HSE06-D3(BJ)//r2SCAN+rVV10 predicts that a neutral Mg atom on Al's site in clean (11-20) AlN (1.07 nm² supercell) (remark: its k-points omit Γ, so the gap may be too wide) has a calculated Eg of the slab with Mg in the top atomic layer of 1.60 eV, a highest occupied level of the slab with Mg in the top atomic layer, relative to vacuum of -5.89 eV, a LUMO level of the slab with Mg in atomic layer 1 (vacuum level = 0) of -4.29 eV, a calculated gap between the slab's highest occupied and lowest unoccupied levels, surface states included, Mg in atomic layer 2 of 1.33 eV, a top of the occupied states of the slab with Mg in the second atomic layer, relative to vacuum of -6.17 eV and a lowest unoccupied level of the slab with Mg in the second atomic layer, relative to vacuum of -4.84 eV.

r2SCAN+rVV10 predicts that the etch step *In + *OH + HCl(g) + H2O(g) → *In-Cl + H2O(g) + H2O(g) (HCl turning OH into H2O, with H2O as the proton's relay) on hydroxylated bixbyite In2O3 (111) surface at a bridging-OH density of 3.4 nm⁻² (1.78 nm² surface cell) has a calculated gap between the highest occupied and lowest unoccupied levels of the thin slab before reaction, including surface states of 1.73 eV and a calculated HOMO–LUMO gap of the thin slab after the step (including surface states, any gaseous product removed) of 1.75 eV.

r2SCAN+rVV10 gives the etch step (*Ge)GeF3 + HF(g) → *GeH + GeF4(g) (HF breaking the last Ge-Ge back bond; once the site has reacted with 2 F2) on (110) surface of germanium with every outermost atom terminated by a single fluorine atom (1.36 nm² surface cell) (remark: its k-points omit Γ, so the gap may be too wide) a calculated gap between the highest occupied and lowest unoccupied levels of the thin slab before reaction, including surface states of 1.99 eV and a calculated transition-state bandgap of the thin slab with surface states of 1.92 eV.

r2SCAN+rVV10 gives the etch step SF4(g) → F (on 3 Mo) + SF3 (near the surface, with no covalent bond to it) (SF4 breaking its S-F bond) on single-layer MoS2 with 1 of every 16 top-layer S atoms removed (1.40 nm² surface cell) (remark: its k-points omit Γ, so the gap may be too wide; the path was followed in a higher electronic state) a calculated electronic band gap of the product-adsorbed thin slab, with surface states included of 0.18 eV.